Computed values

Crystal; Space group; Method; Result
Au3HfTe4; No. 215; r2SCAN+rVV10; "interband ε2 (3 eV) 9.7; interband ε2 (5 eV) 7.3"
PtAu6Zn; No. 139; r²SCAN; "interband ε2 (0.5 eV) 76; interband ε2 (0.75 eV) 18; interband ε2 (1 eV) 6.9; interband ε2 (1.25 eV) 7.9; interband ε2 (1.5 eV) 13; interband ε2 (2 eV) 13"